DFT results

Q: What does r2SCAN shifted to the HSE06 gap + spin-orbit coupling give for Bi3AlSb2O11 (Pc)?
A: The refractive index (589 nm, 27° from c) is 2.30, the refractive index for 589 nm light polarised parallel to the b-axis is 2.31 and the index of refraction at 18° to the a-axis for a wavelength of 589 nm is 2.31.

Q: What does r2SCAN shifted to the HSE06 gap give for RbK3Zn2H8 (P-3m1)?
A: The index of refraction at 589 nm for light polarized perpendicular to the c-axis is 1.68 and the refractive index along the c axis at 589 nm is 1.71.

Q: What does r2SCAN shifted to the HSE06 gap give for KVO2(SeO4)·3H2O (P2_1)?
A: The index of refraction at 4° to the a-axis for a wavelength of 589 nm is 1.67, the refractive index for 589 nm light polarised parallel to the b-axis is 1.72 and the refractive index n for 589 nm light polarised almost normal to the a–b plane is 1.79.

Task: estimate the r2SCAN+U shifted to the HSE06 gap result for iron orthogermanate (Fe2GeO4) (I4_1/a).
Answer: index of refraction at 589 nm for light polarized perpendicular to the c-axis 2.08 and refractive index along the c axis at 589 nm 2.09

Task: estimate the r2SCAN+rVV10 shifted to the HSE06 gap result for GaAsSeS3 (P1).
Answer: refractive index (589 nm, 32° from c) 2.63, refractive index for 589 nm light polarised at an angle of 21° to the b-axis 2.66 and index of refraction at 30° to the a-axis for a wavelength of 589 nm 2.72

Task: estimate the r2SCAN shifted to the HSE06 gap result for LiPaVO5 (C2/c).
Answer: refractive index n for 589 nm light polarised almost normal to the a–b plane 2.06, index of refraction at 7° to the a-axis for a wavelength of 589 nm 2.25 and refractive index for 589 nm light polarised parallel to the b-axis 2.46

Q: What does r2SCAN+U+rVV10 shifted to the HSE06 gap give for CdFe2I6Cl2 (P-3)?
A: The index of refraction at 589 nm for light polarized perpendicular to the c-axis is 2.63 and the refractive index along the c axis at 589 nm is 2.33.

Task: estimate the r2SCAN shifted to the HSE06 gap + spin-orbit coupling result for AgInI4 (I-4).
Answer: index of refraction at 589 nm for light polarized perpendicular to the c-axis 2.28 and refractive index along the c axis at 589 nm 2.29

Task: estimate the r2SCAN shifted to the HSE06 gap result for Li3IrO4 (C2/m).
Answer: index of refraction at 22° to the a-axis for a wavelength of 589 nm 2.24, refractive index for 589 nm light polarised parallel to the b-axis 2.63 and refractive index (589 nm, 35° from c) 3.10

Q: What does r2SCAN shifted to the HSE06 gap + spin-orbit coupling give for Cs4PbCl6 (R-3c)?
A: The index of refraction at 589 nm for light polarized perpendicular to the c-axis is 1.76 and the refractive index along the c axis at 589 nm is 1.77.

Task: estimate the r2SCAN+rVV10 shifted to the HSE06 gap result for K6OTe2 (P-3m1).
Answer: index of refraction at 589 nm for light polarized perpendicular to the c-axis 2.03 and refractive index along the c axis at 589 nm 2.06

Q: What does r2SCAN+rVV10 shifted to the HSE06 gap give for YSbTe (Pnma)?
A: The refractive index n along [100] at λ = 589 nm is 5.28, the refractive index for 589 nm light polarised parallel to the b-axis is 4.44 and the refractive index along the c axis at 589 nm is 4.04.

Q: What does r2SCAN+rVV10 shifted to the HSE06 gap give for Sr(HSeO3)2 (P-1)?
A: The refractive index (589 nm, 14° from c) is 1.70, the index of refraction at 42° to the a-axis for a wavelength of 589 nm is 1.81 and the refractive index for 589 nm light polarised at an angle of 30° to the b-axis is 1.85.

Task: estimate the r2SCAN shifted to the HSE06 gap result for KCuHfSe2S (Cmcm).
Answer: refractive index n along [100] at λ = 589 nm 3.12, refractive index for 589 nm light polarised parallel to the b-axis 2.71 and refractive index along the c axis at 589 nm 3.18

Task: estimate the r2SCAN+rVV10 shifted to the HSE06 gap result for Ca2P2S6 (C2/m).
Answer: refractive index n for 589 nm light polarised normal to (001) 2.12, refractive index for 589 nm light polarised parallel to the b-axis 2.31 and refractive index n along [100] at λ = 589 nm 2.31

Q: What does r2SCAN shifted to the HSE06 gap give for MgSn2O3 (Pnma)?
A: The refractive index n along [100] at λ = 589 nm is 2.41, the refractive index for 589 nm light polarised parallel to the b-axis is 2.99 and the refractive index along the c axis at 589 nm is 3.65.